DFT results

crystal  case  theory  remark  result
melt-quenched amorphous InGaZnO4 (quench rate 270 K/ps)  Zn atom (neighbours O at 1.86, 1.88 and 2.00 Å; nearest metal In at 2.82 Å; 4.59 Å from the defect) at an O vacancy holding one H (charge 0; as H on metal; the missing O was bonded to 1 In and 2 Ga; nearest metals Ga at 1.7 Å, Ga at 1.7 Å, Zn at 2.9 Å, In at 3.4 Å and Zn at 3.5 Å)  r2SCAN meta-GGA  a learned potential made the glass; this form is never the stable one in HSE06  integrated s spin density within the atom's PAW sphere 0.021 electrons; l = 1 projected spin population in the atom's PAW augmentation sphere 0.043 electrons; d-projected spin population within the atomic PAW sphere 0.021 electrons
a-In-Ga-O (cation ratio In:Ga = 1:2)  In atom (neighbours O at 2.04, 2.13, 2.15 and 2.21 Å; nearest metal In at 3.14 Å; 3.73 Å from the defect) with the most spin in its sphere at an O vacancy holding one H (charge 0; as H on metal; the missing O was bonded to 4 In; nearest metals In at 2.0 Å, In at 2.3 Å, In at 2.4 Å, Ga at 3.4 Å and Ga at 3.6 Å)  HSE06 on r²SCAN geometries  a learned potential made the glass; it may ionize in a larger cell; this form is never the stable one in HSE06  integrated s spin density within the atom's PAW sphere 0.125 electrons; l = 1 projected spin population in the atom's PAW augmentation sphere 0.016 electrons; d-projected spin population within the atomic PAW sphere 0.000 electrons
a-Ga-Zn-O (cation ratio Ga:Zn = 2:1)  Ga atom (neighbours O at 1.88, 1.91, 1.96, 2.01 and 2.04 Å; nearest metal Ga at 2.86 Å; 4.31 Å from the defect) at an O vacancy (charge +1; the missing O was bonded to 2 Ga and 1 Zn; nearest metals Ga at 1.8 Å, Zn at 1.9 Å, Ga at 2.2 Å, Ga at 2.7 Å and Zn at 3.3 Å)  r2SCAN meta-GGA  a learned potential made the glass; this form is never the stable one in HSE06  integrated s spin density within the atom's PAW sphere 0.005 electrons; l = 1 projected spin population in the atom's PAW augmentation sphere 0.004 electrons; d-projected spin population within the atomic PAW sphere 0.001 electrons
In-Ga-Zn oxide (amorphous, 1:1:2 metal atomic ratio)  O atom (neighbours Ga at 1.87 Å (which has 4 O), Zn at 1.95 Å (4 O), In at 2.11 Å (3 O); 3.5 Å from the defect) at an O vacancy holding one H (charge 0; as H on metal; the missing O was bonded to 1 In, 1 Ga and 2 Zn; nearest metals In at 1.6 Å, Zn at 2.3 Å, Zn at 2.4 Å, Ga at 2.4 Å and Ga at 3.5 Å)  r2SCAN meta-GGA  a learned potential made the glass; this form is never the stable one in HSE06  integrated s spin density within the atom's PAW sphere 0.007 electrons; l = 1 projected spin population in the atom's PAW augmentation sphere 0.068 electrons